We ran DFT-HSE06 on the (100) surface of KCuO2 [Cmcm] (11.2 Å film) and found that its average nearest-neighbor distance ⟨dNN⟩ is 2.010 Å, its height difference between the highest and lowest nuclei in the film is 8.880 Å and its min. internuclear distance is 1.806 Å.
We ran DFT-r2SCAN on BaInSb [Pnma, orthorhombic] and found that its cell volume per atom is 37.1 Å³ per atom.
When ordered Cd0.25Hg0.25Zn0.5S0.75Se0.25 [Cm, monoclinic] is calculated with r²SCAN+D4, the calculated band gap is 1.21 eV.
When SrS2O [Aea2] is calculated with SevenNet-0 (machine-learned potential) (remark: doubtful: the cell and its end members may not have kept one structure), the mixing energy relative to SrS3 and SrO3 in the Aea2 structure is 78.98 meV/atom.
When Ag3Cu [P4/mmm, tetragonal] is calculated with DFT-PBEsol (remark: doubtful), the density of states within about 0.4 eV of the Fermi energy is 0.296 states/eV per atom.
We ran r²SCAN+D3(BJ)-ATM on a Cd2CuP2O8(0 0 1) slab [P-1, triclinic] (19.5 Å thick) and found that its ionization energy is 6.56 eV.
We ran DFT-HSE06 on a ReB2-type ruthenium diboride(10-10) slab (10.0 Å thick) and found that its work function Φ is 4.94 eV.
We ran DFT-r2SCAN on MgAg2TiS4 [I-4, tetragonal] and found that its calculated Eg (direct) is 1.965 eV.